hydrogen-terminated silicon (111) with one Si-H bond per top-layer atom, etch step (*Si)SiHF2 + H2O(g) → *SiH + SiHF2(OH)(g) (H2O breaking the last Si-Si back bond), 1.15 nm² cell by transition-state theory on HSE06-D3(BJ)//r2SCAN+rVV10 with a ωB97M-V cluster correction (remark: r2SCAN+rVV10 missed its lab check on barriers) → log10 of the rate of crossing the barrier in s⁻¹ (from the gas at 1 Torr, per free site, 25 °C) -17.1, log10 of the rate of crossing the barrier in s⁻¹ (from the gas at 1 Torr, per free site, 250 °C) -8.8, log10 of the rate of crossing the barrier in s⁻¹ (from the gas at 1 Torr, per free site, 600 °C) -4.3, log10 of the rate constant of crossing the barrier in s⁻¹ (from the adsorbed state, 25 °C) -10.9, log10 of the rate constant of crossing the barrier in s⁻¹ (from the adsorbed state, 250 °C) -1.7